DFT results

According to HSE06 on r²SCAN geometries, a Zn atom (bonded to 4 O at 1.91 to 2.13 Å) in non-crystalline In–Ga–Zn oxide with [In]:[Ga]:[Zn] = 5:1:6 (defect-free quenched configuration #6) (remark: such values missed their lab check; a learned potential made the glass) has a C_Q (e²qQ/h) of ⁶⁷Zn of 37.0 MHz.
According to HSE06 on r²SCAN geometries, a recoiling W atom in WSe2 (2H polytype, bonded to 6 Se, 150-atom cell at 0 K, at r2SCAN+rVV10's lattice, kicked along [1 -0.71 -0.29 -0.73], 24° from pointing at a bonded neighbour, on a line that passes 1.0 Å from the Se atom 2.3 Å ahead, one trajectory after a recoil of 27.1 eV) (remark: not checked against measurements) has a maximum potential energy along the trajectory relative to the perfect crystal of 22.12 eV.
According to r2SCAN meta-GGA, interstitial H near the interfaces of the Si(001)/SiO2/HfO2 stack (4.8 Å into the amorphous HfO2 from interface 2, the first interface of SiO2 with HfO2, bonded to 1 O at charge +1, bonded to 3 Hf at charge -1, Fermi level at the VBM of Si, against H2 molecules) (remark: one site in one model; not checked against measurements) has a defect formation energy in charge state +1 of 0.60 eV and a defect formation energy in charge state -1 of 0.41 eV.
At the PBE0-D3(BJ)/SMD//B3LYP-D4 with no outer waters level, the aqueous conversion of [CeF4(OH)(H2O)2]⁻ (pentagonal bipyramidal, singlet) to [CeF4(OH)]⁻ (trigonal bipyramidal, singlet) (balanced by liquid water) (remark: not checked against measurements) shows a standard-state Gibbs free energy change (25 °C) of -17.9 kJ/mol.
According to r²SCAN+rVV10, polar orthorhombic ZrO2 (space group 29) with cation-site Gd at 12.5% and compensating O vacancies on 3.12% of the O sublattice (on a (001) polar-phase template at 0% epitaxial strain, in its own energetically favored orientation, one Zr28Gd4O62 quasirandom configuration) (remark: not checked against measurements; a more distorted form of the stress-free polar phase is lower) has a ΔE relative to the polar Pca2_1 film of 0.0 meV per formula unit.
According to r2SCAN meta-GGA, the (C_i–C_i) defect complex in C (space group Fd-3m) (charge -1, C1 symmetry, local vibrational mode: the 4th highest of 9 found about its light atoms) has a wave number within the harmonic approximation of 1719 cm^-1 and a harmonic frequency with both ¹²C atoms of the defect replaced by ¹³C of 1688 cm^-1.
At the HISS level, In on P's site in zinc-blende InP (space group F-43m) (net spin 3 μB at charge +1 and 2 μB at charge 0) (remark: this method missed its lab check) shows a donor level (1+/0) above Ev of 0.83 eV and a donor level (1+/0) below Ec of 0.90 eV.
At the ωB97M-V/SMD//B3LYP-D4 level, the cleavage of the Zn–O bond of the Zn(OH)(H2O)2–OSn(OH)3 cluster by H3PO4 in aqueous solution (model of In, Ga, Zn or Sn oxide, e.g. IGZO or ITO) (extra explicit waters: 3, etchant: 1 M, path: new group binds to the metal first) (remark: this method missed its lab check; the metal has fewer neighbors than in many solids, so may react far more easily than its film; the metal may hold too few waters; ωB97M-V's barriers on metals are below measured ones; forms with a further bridge, which can be much lower, were left out) shows a ΔE‡_elec(gas) contribution to ΔG‡ (25 °C) of 72.7 kJ/mol, an implicit solvation contribution to the free energy barrier at 25 °C of -47.9 kJ/mol, a zero-point correction to the Gibbs free energy barrier at 25 °C of -5.5 kJ/mol, a thermal enthalpy contribution to the Gibbs free energy of activation at 25 °C of -0.4 kJ/mol and a −TΔS contribution to ΔG‡ at 25 °C of -2.3 kJ/mol.
According to HISS, the (Vac_O–Li_Ga) defect complex in beta-Ga2O3 (4 O around the Ga site (mean 1.84 Å) and 3 Ga around the O site (mean 1.91 Å), M = 2 μ_B for charge +2, 1 μ_B for charge +1) (remark: such values missed their lab check) has a lattice relaxation energy in charge state +2, starting from the relaxed structure of charge state +1 of 1.38 eV, a mean number of phonons emitted (Huang–Rhys factor) on relaxing in charge state +2 from the charge +1 geometry of 35, an effective phonon energy at charge +2, +2/+1 configuration coordinate of 35 meV, a lattice relaxation energy in charge state +1, starting from the relaxed structure of charge state +2 of 1.52 eV, a mean number of phonons emitted (Huang–Rhys factor) on relaxing in charge state +1 from the charge +2 geometry of 34 and an effective phonon energy at charge +1, +2/+1 configuration coordinate of 40 meV.
At the HISS level, N on Si's site near the interface of pseudomorphic Si0.75Ge0.25 on Si(001) (7.9 Å from interface 1 on the Si0.75Ge0.25 side, at a site with 1 Ge and 3 Si nearest neighbours) (remark: one site in one model; shallow levels aren't counted) shows a stable charge state at the VBM of Si0.75Ge0.25 of 1 e and an equilibrium charge state with EF at the conduction band edge of Si0.75Ge0.25 of -1 e.
According to RPBE on r²SCAN geometries, Bi diffusion by exchange with a vacancy in Mo2C (space group Pbcn) (replacing molybdenum, paired with a molybdenum vacancy, with a < c < b) (remark: not checked against measurements; the host rearranges differently round the pair and the lone vacancy) has a binding energy of the solute–vacancy pair (positive values mean binding) of 2.63 eV.
According to transition-state theory on r²SCAN+rVV10, the etch step (*O)SiF3 + CHF3(g) → *OCHF2 + SiF4(g) (CHF3 breaking the last Si-O back bond; once the site has reacted with 2 HF) on amorphous SiO2 with 4.1 F per nm² (at the Si that starts bonded to F at 1.56, F at 1.57, F at 1.57 and O at 1.60 Å, whose 1.60 Å bond breaks, 1.45 nm² cell) (remark: this method missed its lab check on barriers; a lower path may exist; one patch of a glass that a learned potential made; one site of one small amorphous model; the surface is metastable, as it has a lower form) has a log10 of the forward rate per vacant site (s⁻¹) from the gas at a reactant partial pressure of 1 Torr and 25 °C of -43.0, a log10 of the forward rate per vacant site (s⁻¹) from the gas at a reactant partial pressure of 1 Torr and 250 °C of -24.1, a log10 of the forward rate per vacant site (s⁻¹) from the gas at a reactant partial pressure of 1 Torr and 600 °C of -13.9, a log10 of the rate constant in s⁻¹ for reaction from the adsorbed state at 25 °C of -37.7, a log10 of the rate constant in s⁻¹ for reaction from the adsorbed state at 250 °C of -16.9 and a log10 of the rate constant in s⁻¹ for reaction from the adsorbed state at 600 °C of -5.7.
According to r²SCAN+rVV10, the reaction Si-O + HCl → Si-Cl + H-O of one molecule with one Si-O bond in amorphous Zn2SiO4 (at one 1.63 Å bond picked for a low transition state, with the attacked Si bonded to 4 O, and the leaving O to 1 Si and 2 Zn at angles of 98° and 110° to the bond, in the product) (remark: a learned potential made the glass; other bonds change too; the molecule splits at another bond first) has a q_Bader(attacked Si) of 3.15 e, an AIM charge on the departing oxygen atom of -1.27 e, a Bader charge q of the Cl from the incoming molecule of -0.74 e and a Bader effective charge of the H atom that undergoes transfer of 0.59 e.
According to r2SCAN meta-GGA, the (Mg_Sc–Mg_Sc) defect complex in cubic Sc2O3 (space group Ia-3) (charge 0, on the Sc site with 6 O at 2.08 to 2.16 Å and the Sc site with 6 O at 2.12 Å, atom: Mg with 6 O at 2.07 to 2.34 Å, part of the defect) has a QTAIM atomic charge of Mg in the ground state of 1.69 e.
At the r2SCAN meta-GGA level, a Ga atom (bonded to 5 O; 3.14 Å from the defect) at interstitial H (charge -1; as a hydroxyl; nearest metals Ga at 2.4 Å, Ga at 2.6 Å, Ga at 2.7 Å, Ga at 2.7 Å and Ga at 2.8 Å) in a-In-Ga-O (cation ratio In:Ga = 1:5) (remark: not checked against measurements; a learned potential made the glass; metals trap two of the electrons, and in HSE06 such forms are almost never as stable as charge +1; without the cell's charged background, about 0.2 eV higher per unit of positive charge; with the core hole its sign may differ) shows an initial-state Ga 1s core-level shift (CLS) from the mean Ga binding energy in the defect-free film of -0.05 eV and a change in the atom's initial-state Ga 1s binding energy on introducing the defect of 0.05 eV.
According to PBEsol on rescaled r²SCAN geometries, a free-standing 0.44 nm thick (10-10) film of Pt2Al3 (space group P-3m1) (4 atomic planes, both outermost planes Al, [1-210] transport at 300 K) (remark: not checked against measurements; very sensitive to the Fermi level) has a conductance per unit width in the ballistic limit of 2.36 G₀/nm, a ballistic conductance normalised to cross-sectional area of 0.418 ×10¹⁵ S/m², a Sharvin conductance per unit area relative to the bulk value of 0.862 and an electrical conductivity normalized to the bulk value for the same constant relaxation time of 0.519.